Computed values

MACE-MPA-0 (machine-learned potential) run on Ga2Nb5C3 [R-3m, No. 166] finished: VRH shear modulus G = 100.2 GPa, VRH-averaged elastic modulus E = 257.7 GPa, stiffness matrix element C11 = 317.6 GPa, stiffness matrix element C12 = 132.2 GPa, stiffness matrix element C13 = 149.4 GPa, stiffness matrix element C33 = 308.1 GPa
LDA run on MgFe2MnN [P4/mmm, No. 123] (remark: doubtful) finished: VRH shear modulus G = 134.9 GPa, VRH-averaged elastic modulus E = 337.8 GPa, stiffness matrix element C11 = 431.8 GPa, stiffness matrix element C12 = 113.4 GPa, stiffness matrix element C13 = 115.9 GPa, stiffness matrix element C33 = 492.5 GPa
PET-OMat-S (machine-learned potential) run on NiPd4Co5 [P3m1, No. 156] finished: VRH shear modulus G = 71.14 GPa, VRH-averaged elastic modulus E = 188.2 GPa, stiffness matrix element C11 = 285.5 GPa, stiffness matrix element C12 = 138.6 GPa, stiffness matrix element C13 = 110.3 GPa, stiffness matrix element C33 = 302.3 GPa
SevenNet-0 (machine-learned potential) run on ZrNiO3 [R-3, No. 148] finished: VRH shear modulus G = 56.49 GPa, VRH-averaged elastic modulus E = 148.9 GPa, Hill-averaged Poisson ratio = 0.318, longitudinal wave speed cL in a polycrystal = 6.155 km/s, polycrystalline transverse sound velocity = 3.181 km/s, ΘD (elastic) = 466.1 K
HISS run on SnTi5 [Cmmm, No. 65] finished: VRH shear modulus G = 68.08 GPa, VRH-averaged elastic modulus E = 172.6 GPa, Hill-averaged Poisson ratio = 0.268, longitudinal wave speed cL in a polycrystal = 6.184 km/s, polycrystalline transverse sound velocity = 3.482 km/s, ΘD (elastic) = 443.0 K
PET-OMat-S (machine-learned potential) run on Ga5InZn2Sr2 [C2, No. 5] finished: VRH shear modulus G = 21.11 GPa, VRH-averaged elastic modulus E = 54.24 GPa, Hill-averaged Poisson ratio = 0.285, longitudinal wave speed cL in a polycrystal = 3.501 km/s, polycrystalline transverse sound velocity = 1.920 km/s, ΘD (elastic) = 226.4 K
EAM (force field) run on WCoNi6 [P4/mmm] finished: VRH shear modulus G = 55.73 GPa, VRH-averaged elastic modulus E = 152.8 GPa, stiffness matrix element C11 = 217.6 GPa, stiffness matrix element C12 = 203.0 GPa, stiffness matrix element C13 = 176.8 GPa, stiffness matrix element C33 = 224.8 GPa
rev-vdW-DF2 run on GeGaSbSe [P3m1, No. 156] finished: VRH shear modulus G = 18.59 GPa, VRH-averaged elastic modulus E = 46.19 GPa, stiffness matrix element C11 = 83.55 GPa, stiffness matrix element C12 = 19.91 GPa, stiffness matrix element C13 = 20.03 GPa, stiffness matrix element C33 = 25.90 GPa
PBEsol run on AlInPSb [P3m1, No. 156], in the unit cell of InGaPSb finished: VRH shear modulus G = 28.61 GPa, VRH-averaged elastic modulus E = 74.38 GPa, stiffness matrix element C11 = 103.9 GPa, stiffness matrix element C12 = 45.42 GPa, stiffness matrix element C13 = 33.25 GPa, stiffness matrix element C33 = 125.7 GPa
PET-OMAD-S (machine-learned potential) run on InCu7 [Fm-3m, No. 225] finished: VRH shear modulus G = 47.10 GPa, VRH-averaged elastic modulus E = 126.2 GPa, stiffness matrix element C11 = 161.7 GPa, stiffness matrix element C12 = 115.3 GPa, stiffness matrix element C44 = 75.39 GPa, Hill-averaged Poisson ratio = 0.339
PET-OMat-S (machine-learned potential) run on Nb3VMoC5 [Cm] finished: VRH shear modulus G = 150.4 GPa, VRH-averaged elastic modulus E = 383.4 GPa, Hill-averaged Poisson ratio = 0.275, longitudinal wave speed cL in a polycrystal = 8.055 km/s, polycrystalline transverse sound velocity = 4.489 km/s, ΘD (elastic) = 673.1 K
SevenNet-0 (machine-learned potential) run on Pt3MnY2Si4 [P-4m2, No. 115] finished: VRH shear modulus G = 27.75 GPa, VRH-averaged elastic modulus E = 77.69 GPa, stiffness matrix element C11 = 159.6 GPa, stiffness matrix element C12 = 109.1 GPa, stiffness matrix element C13 = 116.4 GPa, stiffness matrix element C33 = 163.0 GPa
PBEsol run on CuKCs4O2Te [P4/mmm, No. 123] finished: VRH shear modulus G = 7.50 GPa, VRH-averaged elastic modulus E = 20.06 GPa, stiffness matrix element C11 = 36.59 GPa, stiffness matrix element C12 = 8.61 GPa, stiffness matrix element C13 = 13.45 GPa
SevenNet-0 (machine-learned potential) run on FeSc6Se2 [P-62m, No. 189] finished: VRH shear modulus G = 25.69 GPa, VRH-averaged elastic modulus E = 69.15 GPa, stiffness matrix element C11 = 96.42 GPa, stiffness matrix element C12 = 58.20 GPa, stiffness matrix element C13 = 58.42 GPa, stiffness matrix element C33 = 138.5 GPa
MACE-MPA-0 (machine-learned potential) run on Ga6Ag2AuPd [P2, No. 3] finished: VRH shear modulus G = 7.11 GPa, VRH-averaged elastic modulus E = 20.55 GPa, Hill-averaged Poisson ratio = 0.445, longitudinal wave speed cL in a polycrystal = 2.930 km/s, polycrystalline transverse sound velocity = 0.920 km/s, ΘD (elastic) = 117.9 K
r2SCAN+rVV10 run on SnSb4Se7 [P-3m1, No. 164] finished: VRH shear modulus G = 23.45 GPa, VRH-averaged elastic modulus E = 58.36 GPa, stiffness matrix element C11 = 91.41 GPa, stiffness matrix element C12 = 26.80 GPa, stiffness matrix element C13 = 22.43 GPa
PBEsol run on TiSiC2 [P63mc, No. 186] finished: VRH shear modulus G = 71.78 GPa, VRH-averaged elastic modulus E = 191.1 GPa, stiffness matrix element C11 = 342.2 GPa, stiffness matrix element C12 = 119.2 GPa, stiffness matrix element C13 = 101.6 GPa
PET-OMAD-S (machine-learned potential) run on Ba4SbI5 [Immm] finished: VRH shear modulus G = 8.61 GPa, VRH-averaged elastic modulus E = 22.02 GPa, Hill-averaged Poisson ratio = 0.278, longitudinal wave speed cL in a polycrystal = 2.461 km/s, polycrystalline transverse sound velocity = 1.364 km/s, ΘD (elastic) = 125.5 K
PET-OMat-S (machine-learned potential) run on Hf4CoSe8 [C2/m] finished: VRH shear modulus G = 31.74 GPa, VRH-averaged elastic modulus E = 77.90 GPa, Hill-averaged Poisson ratio = 0.227, longitudinal wave speed cL in a polycrystal = 3.370 km/s, polycrystalline transverse sound velocity = 2.002 km/s, ΘD (elastic) = 233.2 K
PET-OMAD-S (machine-learned potential) run on lead(II) oxide (PbO) [Fm-3m, No. 225], in the unit cell of BaO finished: VRH shear modulus G = 16.04 GPa, VRH-averaged elastic modulus E = 41.03 GPa, stiffness matrix element C11 = 41.57 GPa, stiffness matrix element C12 = 25.67 GPa, stiffness matrix element C44 = 25.58 GPa, Hill-averaged Poisson ratio = 0.279
r2SCAN run on ScKSSe [R3m, No. 160] finished: VRH shear modulus G = 31.67 GPa, VRH-averaged elastic modulus E = 78.22 GPa, stiffness matrix element C11 = 97.51 GPa, stiffness matrix element C12 = 27.21 GPa, stiffness matrix element C13 = 26.55 GPa
PET-OMat-S (machine-learned potential) run on Sn4K4As2SbP [Cm, No. 8] finished: VRH shear modulus G = 13.56 GPa, VRH-averaged elastic modulus E = 34.17 GPa, Hill-averaged Poisson ratio = 0.260, longitudinal wave speed cL in a polycrystal = 3.290 km/s, polycrystalline transverse sound velocity = 1.874 km/s, ΘD (elastic) = 192.4 K
EAM (force field) run on Ni7W [I4/mmm, No. 139] finished: VRH shear modulus G = 63.85 GPa, VRH-averaged elastic modulus E = 172.8 GPa, stiffness matrix element C11 = 220.9 GPa, stiffness matrix element C12 = 194.1 GPa, stiffness matrix element C13 = 177.0 GPa, stiffness matrix element C33 = 230.7 GPa
SevenNet-0 (machine-learned potential) run on YIrF6 [R-3, No. 148] finished: VRH shear modulus G = 10.81 GPa, VRH-averaged elastic modulus E = 26.80 GPa, stiffness matrix element C11 = 28.46 GPa, stiffness matrix element C12 = 2.16 GPa, stiffness matrix element C13 = 17.77 GPa, stiffness matrix element C33 = 40.63 GPa